Computed values

Crystal; Symmetry; System; Functional; Remark; Result
the product complex of the gas-phase ligand exchange RuCl4 + Al(C2H5)3 → Ru(C2H5)Cl3 + Al(C2H5)2Cl; -; singlet; r2SCAN-D4//ωB97X-D3(BJ); "not checked against measurements; a ground state's spin is unsure"; enthalpy at 298 K relative to the separated reactants -244.5 kJ/mol
ALD surface step CH3CH2OH* + F* → CH3CH2O* + HF* on Ru(0001) with 11.8 nm⁻² of preadsorbed F; -; surface cell area 1.02 nm²; harmonic transition-state theory on RPBE//rev-vdW-DF2; an adsorbed state may be short-lived; log10 of the backward rate constant in s⁻¹ (300 °C, per site at unit coverages) 4.9
a-Ga-Zn-O (cation ratio Ga:Zn = 1:1); -; O atom (neighbours Ga at 1.83 Å (which has 4 O), Ga at 1.88 Å (4 O), Zn at 1.97 Å (5 O)), defect-free, melt-quenched sample 7, broadened by 1 eV, energy scale aligned to the experimental peak of ZnO; r2SCAN with half a core hole; "not checked against measurements; a learned potential made the glass"; "peak cross-section of the O K-edge absorption (1st of 4 peaks) 1.38 Mb; peak cross-section of the O K-edge absorption (2nd of 4 peaks) 1.16 Mb; peak cross-section of the O K-edge absorption (3rd of 4 peaks) 0.45 Mb; peak cross-section of the O K-edge absorption (4th of 4 peaks) 0.54 Mb"
reaction MeCpH* → (MeCp)* + H* on Si-terminated HfSi(210) (axes b < c < a); -; MeCpH: 1-methylcyclopentadiene; RPBE//rev-vdW-DF2; "the saddle is mainly another motion than the bond's breaking; the reactant is unbound in this method, so this means little"; activation barrier from the adsorbed reactant 0.42 eV
amorphous InGaZnO_x (In/Ga/Zn molar ratio 3/1/1); -; "O atom (bonded to 1 In, 1 Ga and 1 Zn; 3.39 Å from the defect) at an O vacancy holding one H (charge +1; as H on metal; the missing O was bonded to 4 In; nearest metals In at 2.1 Å, In at 2.3 Å, In at 2.3 Å, In at 2.5 Å and In at 3.1 Å)"; r2SCAN; "not checked against measurements; a learned potential made the glass; without the cell's charged background, about 0.2 eV higher per unit of positive charge; with the core hole its sign may differ"; "initial-state O 1s binding-energy shift (relative to its element's mean in the defect-free film) 0.18 eV; initial-state O 1s binding-energy shift (relative to the same atom without the defect) 0.02 eV"
clean Cu2O(111); -; recoil ejection of O from the surface, oxygen at a depth of 1.14 Å from the slab's highest atom, attached through 4 O–Cu bonds, recoiling perpendicularly outward, 0 K, 1.24 nm² cell; PBEsol on r2SCAN geometries; not checked against measurements; frozen-atom removal energy (to take neutral O far away with every atom frozen) 7.13 eV
Be; P63/mmc; in tension along [10-10], other stresses relaxed; r2SCAN; -; Young's modulus (at small strain) 322 GPa
indium gallium zinc oxide (ZnInGaO4); R3m, No. 160; Pt at the Ga position, ordered model, charge q = 0, spin moment 1 μB per defect, n_def = 1×10²⁰ cm⁻³; HSE06 (partly with r2SCAN force constants) + T-matrix and Boltzmann transport; "the same calculation in r2SCAN missed its lab check; leaves out scattering by the defect's spin or reorientation; the real, disordered material conducts heat much less well"; "lattice thermal conductivity at 300 K (perpendicular to c) 18.4 W/(m K); lattice thermal conductivity at 300 K (along c) 13.7 W/(m K)"
(110) ZnF2 with one additional ZnF2 unit; -; reaction Zn* + 2 F* + 2 Si(CH3)3(OCH3)(g) → Zn(OCH3)2(g) + 2 SiF(CH3)3(g) at the added Zn atom (originally bonded to 5 F), 1.65 nm² surface cell; r2SCAN+rVV10; this method missed its lab check on which materials etch; overall reaction energy per atom removed 2.24 eV
zirconium diboride (ZrB2); P6/mmm, No. 191; C at a vacancy trap on the Zr sublattice, 3 B neighboring C, with off-lattice displacement of host B; r2SCAN; not checked against measurements; "binding energy of interstitial C to the vacancy (positive if they attract, without zero-point energy) 1.04 eV; binding energy of interstitial C to the vacancy (positive if they attract, with zero-point energy) 1.09 eV"
bare Ti(0001) facet; -; reaction ZnEt2 → ZnEt* + Et* (dissociative adsorption), 1.19 nm² surface cell; transition-state theory on r2SCAN+rVV10; "this method missed its lab check on barriers; may bind too weakly, as it quenches the slab's magnetism in r2SCAN+rVV10; r2SCAN+rVV10's magnetism here may be an artefact"; "log10 of the rate constant of crossing the barrier in s⁻¹ (from the adsorbed state, 100 °C) 7.2; log10 of the rate constant of crossing the barrier in s⁻¹ (from the adsorbed state, 200 °C) 8.7; log10 of the rate constant of crossing the barrier in s⁻¹ (from the adsorbed state, 300 °C) 9.6; log10 of the rate constant of crossing the barrier in s⁻¹ (from the adsorbed state, 400 °C) 10.3"
baddeleyite-type hafnium oxide; -; Ca at the Hf position paired with H at an interstitial site, charge 0, spin 1/2, about C1 symmetry, nucleus: Hf with 7 O at 2.07 to 2.16 Å, 2.07 Å from the atom with the most spin; r2SCAN on HSE06 geometries; this charge is never the stable one; net spin on the atom (in its Voronoi cell) -0.017 electrons
amorphous In-Ga-Zn oxide (In:Ga:Zn = 4:1:1); -; O atom (of those within 4 Å) whose 1s level changes most at an O vacancy holding one H (charge +1); LAK ΔSCF on r2SCAN geometries; "not checked against measurements; a learned potential made the glass; without the cell's charged background, about 0.2 eV higher per unit of positive charge; some sites include a lasting rearrangement of the glass"; core-level O 1s binding-energy shift (relative to its element's mean in the defect-free film, mean over the 4 sites where it's bonded to 4 In) 0.18 eV
Ge; Fd-3m; ordered alloy with Zn on 1 of 16 Ge sites, neutral Ge15Zn cell of symmetry F-43m, in shear on (111) along [11-2], other stresses relaxed; r2SCAN; -; "strain normal to the plane (at 1.4% shear strain) 0.0 %; strain normal to the plane (at 3.5% shear strain) 0.0 %; strain normal to the plane (at 7% shear strain) 0.0 %; strain normal to the plane (at 10.5% shear strain) -0.1 %; strain normal to the plane (at 14% shear strain) -0.2 %; strain normal to the plane (at 17.5% shear strain) -0.3 %"
amorphous In-Ga oxide (In:Ga = 1:2); -; Ga atom (bonded to 4 O at 1.78 to 1.97 Å), defect-free, quenched sample 8; r2SCAN with semicore states; "such values missed their lab check; a learned potential made the glass"; quadrupole coupling C_Q of ⁷¹Ga -32.0 MHz
AlCl2–Cl bond-breaking step AlCl3* → AlCl2* + Cl* on Al-terminated Al3Ti(110) with 3.6 CH3CH(CH3)O nm⁻² preadsorbed; -; surface cell area 1.4 nm²; harmonic transition-state theory on optB88-vdW//rev-vdW-DF2; "the same calculation in rev-vdW-DF2 missed its lab check on clean surfaces' barriers; the layer rearranges into a higher form than its reference, and a lower one may exist; an adsorbed state may be short-lived; no saddle was found on the path; may be too fast, as any rise to the separated fragments isn't counted"; "log10 of the forward rate constant in s⁻¹ (200 °C) 10.9; log10 of the forward rate constant in s⁻¹ (300 °C) 11.3; log10 of the forward rate constant in s⁻¹ (400 °C) 11.6"
gaseous HfCl2(NH3); -; name: amminedichlorohafnium; ωB97M-V//ωB97X-D3(BJ); spin-contaminated; change in the anion's energy on relaxing from the neutral's geometry (the anion is in loosely held pieces) -0.09 eV
Cu monomer on Al(111) with a quarter of the first-layer atoms replaced by Si; -; -; r2SCAN+rVV10; "not checked against measurements; the adatom is metastable, as it's lower once it enters or rearranges the surface; it's partly embedded in the top layer; the added element's arrangement is assumed"; "hopping diffusion barrier in the easiest direction 0.421 eV; barrier for exchange with a surface atom 0.153 eV"
zinc blende SiGe; -; C at the Si position paired with a missing Ge atom, ordered alloy, total magnetic moment 0 μB for q = 0 and 1 μB for q = -1; r2SCAN + one-dimensional multiphonon theory with HSE06 coupling; "the same atoms are lower as another defect; the spin is unsure; may be a broken-symmetry spin state; the carrier changes its orbital on the way; from an extrapolated curve; such values missed their lab check badly, and real capture can be far faster"; direct multiphonon capture cross-section at 300 K (electron capture at charge 0) 3.6e-16 cm²
Al(OH)F(H2O)–OAl(OH)2(H2O) in aqueous solution; -; reactant state, dash marks the bond to be attacked; B3LYP-D4/C-PCM; -; Al-O distance (bond to the leaving group) 1.831 Å
antipolar orthorhombic (Pbca) HfO2 with Gd on 6.25% of the cation sites and compensating vacancies on 1.56% of the O sites; -; clamped to the polar phase's (111) plane at +2% biaxial strain, in its own lowest orientation, one quasi-random Hf30Gd2O63 cell; r2SCAN+rVV10; -; "mean Bader charge of Gd 2.22 e; mean Bader charge of Hf 2.73 e; mean Bader charge of O -1.37 e"
sinoite (disilicon dinitride oxide); -; C at the N position paired with a missing N atom, ground-state configuration in each charge state; HSE06; "the supercell may bias an open shell's anisotropy; not checked against measurements"; "slope of the formation energy with tensile biaxial strain in the (001) plane (charge -1, Fermi level at the valence band top) 108 meV/%; slope of the formation energy with tensile strain under uniaxial stress along [100] (charge -1, Fermi level at the valence band top) -4 meV/%"
gaseous AsH2(hmds)⁻; -; doublet, in loosely held pieces, anion of: (bis(trimethylsilyl)amino)arsine; ωB97X-D3(BJ); -; "Hirshfeld charge on the As atom -0.09 e; Hirshfeld spin population on the As atom 0.71"
amorphous InGaZnO_x (In/Ga/Zn molar ratio 1/1/2); -; "O atom (bonded to 2 Ga and 2 Zn; 3.76 Å from the defect) at an O vacancy with one H 4.8 Å away (charge -1; as H on metal; the missing O was bonded to 1 In and 2 Zn; the metals nearest to the vacant site are In at 1.4 Å, Zn at 2.0 Å, Zn at 2.5 Å, Zn at 3.1 Å and Zn at 3.3 Å)"; r2SCAN; "not checked against measurements; a learned potential made the glass; metals trap two of the electrons, and in HSE06 such forms are almost never as stable as charge +1; without the cell's charged background, about 0.2 eV higher per unit of positive charge; with the core hole its sign may differ"; "initial-state O 1s binding-energy shift (relative to its element's mean in the defect-free film) 0.82 eV; initial-state O 1s binding-energy shift (relative to the same atom without the defect) 0.04 eV"
bare W(110) facet; -; "reaction WF4* → WF3* + F* (further dissociation; following WF6 → WF5* + F* and then WF5* → WF4* + F*; the grafted W is bonded to four W of the surface), 1.13 nm² surface cell"; r2SCAN+rVV10; not checked against measurements; "activation barrier 0.70 eV; reverse barrier 0.90 eV"
β-gallium oxide; C2/m, No. 12; N at the O position paired with a native Ga interstitial, charge +1, spin 1/2, on the O site with 3 Ga at a mean 1.87 Å, about Cs symmetry, nucleus: Ga with 3 O at 1.85 to 1.95 Å, 1 N at 1.96 Å and 1 Ga at 2.52 Å, part of the defect and with the most spin; DD-PBE0 on HSE06 geometries; "this charge is never the stable one; the isotropic part lacks core polarization"; "isotropic ⁶⁹Ga hyperfine coupling a 1847 MHz; axial ⁶⁹Ga hyperfine coupling b (A∥ = a + 2b) 64.7 MHz"
initially bare GaN(10-10), after replacing 2 N by 3 O at 2.0 places per nm²; -; 0.99 nm² surface cell; rev-vdW-DF2//r2SCAN+rVV10; -; shift of the vacuum level from the unmodified surface (against the potential deep in the slab) 0.90 eV
O-vacancy defect near the Al2O3–In0.5Ga0.5As(001) (cation-terminated) interface; -; 5.8 Å into the amorphous Al2O3 from interface 1, the upper cation-terminated (001) face of In0.5Ga0.5As against Al2O3, total charge 0, reaction: the O vacancy + H2 → 2 H on its cations; HSE06; "one path at one site in one model; not checked against measurements"; "forward barrier 0.10 eV; reverse barrier 1.97 eV; reaction energy (final less initial state) -1.87 eV"
aqueous conversion of [Hf(C6H10NO4)(OH)(H2O)2] (distorted capped trigonal prismatic, singlet, ligand bound by 2 alcohol O, 1 amine N and 1 carboxyl O) to [Hf(C6H10NO4)(OH)(H2O)] (octahedral, singlet, ligand bound by 2 alcohol O, 1 amine N and 1 carboxyl O); -; "balanced by liquid water; ligand, in any protonation state: bicinate"; r2SCAN-D4/SMD//B3LYP-D4 with no outer waters; not checked against measurements; standard Gibbs energy change at 25 °C -1.1 kJ/mol
β-Si3N4(0001) with 6.0 NH2 and 6.0 NH per nm²; -; etch step (*N)2(*NH)SiH + HF(g) + H2O(g) → (*N)2SiHF···*NH2 + H2O(g) (HF adding across the Si-N back bond (to *NH), with H2O as the proton's relay), 1.50 nm² cell; transition-state theory on rev-vdW-DF2//r2SCAN+rVV10; "r2SCAN+rVV10 missed its lab check on barriers; the products lie above the transition state"; "log10 of the rate constant of crossing the barrier in s⁻¹ (from the adsorbed state, 25 °C) -3.8; log10 of the rate constant of crossing the barrier in s⁻¹ (from the adsorbed state, 250 °C) 3.1; log10 of the rate constant of crossing the barrier in s⁻¹ (from the adsorbed state, 600 °C) 6.8"
outward diffusion of C at the ferromagnetic Co(0001) surface; -; 2.1 C atoms/nm², from its most stable site 2.15 to 4.3 Å deep to that up to 2.15 Å deep; RPBE on rescaled rev-vdW-DF2 geometries; "the same calculation in rev-vdW-DF2 missed its lab check; a lower route may have been missed"; overall barrier (without zero-point energy) 1.75 eV
reaction of SiH2(OH)-H with F⁻ in water that breaks the Si–H bond; -; plus 3 explicit H2O, etchant conc. 1 M, proceeding associatively; LC-ωPBE-D3(BJ)/SMD//B3LYP-D4; "this method missed its lab check; the change with temperature is unreliable"; log10 of the Eyring rate per bond in s⁻¹ (80 °C, 1 mol/L of etchant) -3.1